Crystal; Space group; System; Functional; DOS near E_F (about ±0.4 eV) [states/eV per atom]
Sc3AlN2; P63/mmc; S substituting for N, 1 in 16; HSE06 hybrid DFT; 0.257